Calculated properties

crystal & symmetry & case & method & remark & result \\
\hline
AlN & - & As replacing N (AsN), 1 of 18 replaced & GGA-PBEsol & - & a 3.162 Å; lattice constant c 5.073 Å; doped-site bond distance d$_{avg}$, averaged over the 4 nearest neighbours 2.259 Å; atomic volume change ΔΩ/Ω$_0$ 4.774 % \\
PbSb2O6-type SrSb$_2$O$_6$ & P-31m & neutral Sr interstitial ($\mathrm{Sr_{i}}$), simulation box of 27 atoms & GGA-PBEsol & - & maximum host-atom displacement Δr$_{max}$ 0.384 Å \\
monoclinic ordered Zr$_{0.5}$Ti$_{0.5}$Te$_2$ & P2/m & freestanding sheet, 1L & PBE+D3(BJ) & - & cleaving energy 0.61 J/m2 \\
orthorhombic HfTa$_2$Ge$_6$ & C222 & - & SevenNet-l3i5 (machine-learned potential) & - & V/N 16.9 Å^3/atom \\
GaAlO3 & R-3 & (0001) surface, 17.7 Å film & HSE06@PBE & - & ionisation energy 7.94 eV \\
tetragonal Ir$_4$Pt & I4/m & - & DFT-LDA & - & calculated electronic band gap 0.00 eV \\
CsSnI$_2$Br perovskite & P4/mmm & - & r2SCAN meta-GGA & doubtful: the cell and its end members may not have kept one structure & energy of mixing ΔE$_{mix}$ (reference states: CsSnI$_3$ and CsSnBr$_3$, both in space group Pm-3m) 3.177 meV/atom \\
tetragonal CoNiAl$_2$ & P4/mmm & - & GGA-PBEsol & doubtful: it includes the strain energy of another functional's geometry & enthalpy of formation -0.62 eV/atom \\